Calculations on SnSi<sub>2</sub>O<sub>6</sub> (C222) (P = 2.5 GPa) with HSE06@PBE yield a computed band gap of 5.28 eV.
With GGA-PBEsol, we obtain for Cr<sub>3</sub>ZrCN<sub>3</sub> (P3m1) a volume of 9.0 Å³ per atom.
Calculations on NiZnGa<sub>2</sub> (P-3m1) with PET-OMat-S (machine-learned potential) yield an elastic constant C44 of 12.91 GPa, a Poisson's ratio (Hill average) of 0.377, a longitudinal speed of sound in a polycrystal of 2.822 km/s, a transverse speed of sound in a polycrystal of 1.255 km/s and an elastic Debye temperature of 165.3 K.
With rVV10, we obtain for Co<sub>2</sub>Au<sub>3</sub>In<sub>3</sub> (P3m1) (uniaxial [0001] strain of -1.5%) a net moment of 0.37 μB per atom.